Q: What does HSE give for orthorhombic CPN<sub>3</sub> (space group I2<sub>1</sub>2<sub>1</sub>2<sub>1</sub>, #24)?
A: The E<sub>form</sub> is 0.01 eV/atom.

Task: estimate the r2SCAN+U result for orthorhombic MgCrRhO<sub>4</sub> (space group Imma, #74).
Answer: modulus of rigidity 64 GPa and Young modulus 171 GPa

Q: What does r²SCAN give for LaMnO3 (space group Pnma)?
A: The energy width ΔE of the transparent range above the lowest plasmon resonance is 0.00 eV, the spectral width of the hyperbolic region is 0.00 eV, the chroma √(a*² + b*²) is 21, the lightness L* is 28, the CIELAB a* is 3 and the b* component in CIE L*a*b* color space is -21.

Task: estimate the the Boltzmann equation for a metal (on r2SCAN's electron-phonon coupling, with PBEsol's spin-orbit correction) result for rhombohedral ordered Hf<sub>0.5</sub>Zr<sub>0.5</sub>As (space group R-3m, #166) (spin-orbit: if heavy).
Answer: phonon contribution to the electrical resistivity at 300 K 45.26 μΩ·cm, ρ<sub>ph</sub>(300 K) along the best-conducting direction (r2SCAN, SOC-corrected where applicable) 44.71 μΩ·cm, resistivity anisotropy ρ<sub>max</sub>/ρ<sub>min</sub> (r2SCAN, with any spin-orbit correction) 1.04, electron λ<sub>mfp</sub> (300 K, r2SCAN, any SOC correction applied) 2.5 nm, electron transport relaxation time τ<sub>tr</sub> at 300 K (Drude model, r2SCAN, incl. any SOC correction) 3.2 fs and r2SCAN resistivity of a square wire of width 8 nm at 300 K, including any spin-orbit correction 58.1 μΩ·cm